| Compound | Symmetry | Case | Functional | Remark | Result |
|---|---|---|---|---|---|
| o-HfO2 | Pca2_1, #29 | Sc_Hf–H_i complex, charge -2, C1 symmetry, local vibrational mode: the 2nd highest of 3 | RPBE at r2SCAN's lattice | - | harmonic vibrational frequency 1347 1/cm |
| amorphous InGaZnO4 surface model (OH coverage = 6.9 nm⁻²) | - | band of the rock of CH3 bonded to C (the 2nd highest in wavenumber of 4 such; one mode per cell) at the reacting site before the step O-AlMe(OiPr)* + H2O → O-Al(OH)(OiPr)* + CH4 (earlier: AlMe2(OiPr) monomer binds at O-H and loses Me as CH4), 1.2 nm² cell | rev-vdW-DF2 | such values missed their lab check in r2SCAN+rVV10; one small patch, and a learned potential made the glass | harmonic frequency 1097 1/cm |